According to PW91, the chalcopyrite MgSiN2 (1 1 0) surface (6.5 Å film) (remark: doubtful: it includes the strain energy of another functional's geometry) has a specific surface energy of 2.00 J m⁻².
According to WC, the (0 0 1) surface of clinocervantite (SbO2) (3.9 Å film) (remark: doubtful: it includes the strain energy of another functional's geometry) has a specific surface energy of 1.11 J m⁻².